Calculated properties

When InWO4 [P2/c] is calculated with r²SCAN, the formation energy is -2.0 eV per atom.
When the (331) facet of Cu₇Be [No. 225] is calculated with r²SCAN, the surface energy is 1.8 J/m².
We ran r²SCAN on ScNb₄C₄ [No. 12] and found that its shear modulus is 148 GPa and its Young's modulus is 365 GPa.
We ran r²SCAN on the neutral Cu vacancy in CuBe₂GaTe₄ [No. 121] (Cu-rich growth conditions) and found that its formation energy is 0.4 eV.
When CaWO4 [I41/a] is calculated with r²SCAN, the depth of the self-trapped hole's level is 1.65 eV and the hole self-trapping energy is 0.451 eV.
We ran r²SCAN on LiRuSb [No. 129] and found that its magnetic moment is 0.0 μB per atom.
We ran r²SCAN on Zr₃WN₆ [No. 45] and found that its volume is 13 Å³ per atom.
We ran r²SCAN on NiAgSn₂ [No. 164] and found that its shear modulus is 37 GPa and its Young's modulus is 97 GPa.
We ran r²SCAN on the (01-18) surface of PbInO2 [R-3m] and found that its surface energy is 0.5 J/m².
We ran r²SCAN on the (001) surface of Zr2PtSi2 [C2/m] and found that its work function is 4.7 eV.
We ran r²SCAN on the (211) surface of Y2Mn2O7 [Fd-3m] (remark: with the H2O and NH3 split) and found that its adsorption energy of H2O on a metal or metalloid ion less that of NH3 is -0.85 eV.
We ran HSE on Bi3SbS6 [P21/m] and found that its calculated least direct gap is 1.88 eV and its calculated band gap with spin-orbit coupling is 1.43 eV.
When Sc₂Ta₃Ge₄ [No. 14] is calculated with r²SCAN, the formation energy is -0.6 eV per atom.
We ran r²SCAN on the Fe interstitial in YSc₃O₆ [No. 206] and found that its binding energy of one added Fe atom is -3.75 eV, its volume that one added Fe atom takes up is 7.7 Å³ and its change of the cell's net moment with one Fe atom added is 2 μB.
We ran r²SCAN on Ti₄RuAg [No. 123] and found that its density is 6.84 g/cm³, its energy above competing phases is 15 meV/atom, its cohesive energy is 4.94 eV/atom and its states at Fermi level is 0.47 per eV per atom.
We ran HSE on Al₂GeSe [No. 122] and found that its calculated band gap is 1.8 eV.